{"compound": "Hf5Nb3", "space_group": "Pmmn", "method": "DFT-r2SCAN", "average volume per atom [Å³ per atom]": 20.8}
{"compound": "rhombohedral La3AgO5", "space_group": "R3m", "method": "DFT-r2SCAN", "average volume per atom [Å³ per atom]": 18.1}